RPBE ΔSCF on r2SCAN+rVV10 geometries predicts that a surface Si atom (bonded to 3 Co and 3 Si, and to Br of the adsorbate; level with the adsorbate-free surface's top heavy atom; one of 2 alike) beside reacted Br2 (split into 2 × Br (on Co and Si)) on bare CoSi2(111), ending in a Si-Co-Si trilayer (coverage 0.91 per nm²) (remark: its lab check passed, but had no case like this; other products may be lower) has a core-level Si 2p3/2 binding energy (from the Fermi level, calibrated to one measured line) of 99.43 eV and a core-level Si 2p3/2 binding-energy shift (relative to the substrate's own line) of -0.07 eV.

PBEsol ΔSCF on r2SCAN+rVV10 geometries predicts that a surface Si atom (bonded to 3 O, and to N of the adsorbate; 2.1 Å below the adsorbate-free surface's top heavy atom) beside reacted Sn(NMe2)4 (split into C7H21N3Sn (with CH3 from the slab, with no bond to the surface) and C2H6N (on Si)) on CH₃-functionalized α-cristobalite SiO₂(101) with 4.9 Si–CH₃ sites/nm² (adsorbate coverage of 0.61 per nm²) (remark: its lab check passed, but had no case like this; other products may be lower) has a core-level Si 2p3/2 binding energy (from the vacuum level of the adsorbate-free surface, calibrated to one measured line) of 106.79 eV and a core-level Si 2p3/2 binding-energy shift (relative to the substrate's own line) of -0.42 eV.

PBEsol ΔSCF on r2SCAN+rVV10 geometries gives a surface Si atom (bonded to 3 Si, and to O of the adsorbate; 0.6 Å below the adsorbate-free surface's top heavy atom) beside reacted N2O (split into N2 (with no bond to the surface) and O (on Si)) on Si(111) surface with each outermost Si atom capped by one H atom (adsorbate coverage of 0.87 per nm²) (remark: other products may be lower) a core-level Si 2p3/2 binding energy (from the vacuum level of the adsorbate-free surface, calibrated to one measured line) of 104.79 eV and a core-level Si 2p3/2 binding-energy shift (relative to the substrate's own line) of 0.66 eV.

PBEsol ΔSCF on r2SCAN+rVV10 geometries gives a surface Si atom (bonded to 3 N; level with the adsorbate-free surface's top heavy atom) beside adsorbed atomic O on bare β-Si₃N₄ (0001) surface (adsorbate coverage of 0.67 per nm²) (remark: its lab check passed, but had no case like this; the surface is metastable, as it has a lower form; a bond of the surface opens) a core-level Si 2p3/2 binding energy (from the vacuum level of the adsorbate-free surface, calibrated to one measured line) of 106.64 eV and a core-level Si 2p3/2 binding-energy shift (relative to the substrate's own line) of -0.08 eV.

PBEsol ΔSCF on r2SCAN+rVV10 geometries predicts that a surface Si atom (bonded to 4 Ni and Si, and to W of the adsorbate; 0.1 Å above the adsorbate-free surface's top heavy atom) beside reacted WF6 (split into F5W (on Si) and F (on Si)) on bare (010) surface of NiSi (space group Pnma, b < a and b < c) (adsorbate coverage of 0.89 per nm²) (remark: its lab check passed, but had no case like this; the thin slab distorts; the surface is metastable, as it has a lower form; other products may be lower) has a core-level Si 2p3/2 binding energy (from the Fermi level, calibrated to one measured line) of 99.15 eV and a core-level Si 2p3/2 binding-energy shift (relative to the substrate's own line) of -0.61 eV.